Computed values

compound & symmetry & case & functional & remark & result \\
\hline
(11$\bar{2}$0)-oriented hexagonal Ca$_{3}$SeC$_{3}$ surface & P$\bar{6}$m2 & 10.1-Å-thick slab & MACE-MPA-0 (machine-learned potential) & - & surface energy 0.79 J/m² \\
hexagonal Y$_{3}$NiCu$_{2}$Al$_{3}$ & P$\bar{6}$2m & - & DFT (PBEsol) & without LO-TO splitting & top optical phonon 303 cm⁻¹ \\
orthorhombic CsKCdPb & Ama2 & In$_\text{Pb}$, sublattice concentration 1/8 & vdW-DF2 & - & net spin moment of the cell 0.912 μB; largest spin moment on one atom 0.103 μB \\
NiV2Se6 & C2/m & Hf substituting for V, 1 in 6 & rVV10 & - & density of states within about 0.4 eV of the Fermi level 0.419 states/eV per atom \\